Q: What does GGA-PBEsol give for cadmium incorporated on the gold sublattice (6-fold site) in Ca2Au9Sn (C2/m, no. 12) (1 out of 27) (remark: doubtful: the cells may differ in a second way, such as a distortion that only some of them made, so their differences needn't come from the stated change)?
A: The density of states within about 0.4 eV of the Fermi energy is 0.372 states/eV per atom.

Task: estimate the vdW-DF2 result for MgHfRhGa (F-43m, no. 216).
Answer: density of states within about 0.4 eV of the Fermi energy 0.466 states/eV per atom

Q: What does r²SCAN give for a neutral magnesium antisite on the scandium site in Mg7Sc (I4/mmm, no. 139) (72-atom supercell)?
A: The density of states within about 0.4 eV of the Fermi energy is 0.504 states/eV per atom.

Task: estimate the HSEsol result for TaAu4 (I4/mmm, no. 139).
Answer: density of states within about 0.4 eV of the Fermi energy 0.352 states/eV per atom

Task: estimate the r2SCAN+SOC result for a neutral gallium self-interstitial in Sr2Au3Ga6 (P31m, no. 157) (33-atom supercell).
Answer: density of states within about 0.4 eV of the Fermi energy 0.359 states/eV per atom

Q: What does HSE give for Si4GeSn3 (Pmm2)?
A: The density of states within about 0.4 eV of the Fermi energy is 0.020 states/eV per atom.

Q: What does r2SCAN+SOC give for a neutral Mo vacancy (8-fold site) in TiMo (Pmmn) (32-atom cell)?
A: The density of states within about 0.4 eV of the Fermi energy is 0.958 states/eV per atom.

Q: What does HSE give for Ba4IrCuZn2 (P-6m2, no. 187)?
A: The density of states within about 0.4 eV of the Fermi energy is 0.626 states/eV per atom.

Task: estimate the GGA-PBEsol result for Rh2PdPtO4 (P2/m, no. 10).
Answer: density of states within about 0.4 eV of the Fermi energy 0.240 states/eV per atom and alloy formation enthalpy from the R-3m parent compounds RhPdO2 and RhPtO2 1.045 meV/atom

Task: estimate the r²SCAN result for a neutral N interstitial in Ca5Y3S8 (R-3m) (32-atom cell).
Answer: density of states within about 0.4 eV of the Fermi energy 0.182 states/eV per atom

Q: What does vdW-DF3-opt2 give for HfZr3Ti4N4 (Pm, no. 6)?
A: The density of states within about 0.4 eV of the Fermi energy is 0.547 states/eV per atom.

Q: What does HSE give for Ti4CoGe3 (I4/mcm, no. 140)?
A: The density of states within about 0.4 eV of the Fermi energy is 0.558 states/eV per atom.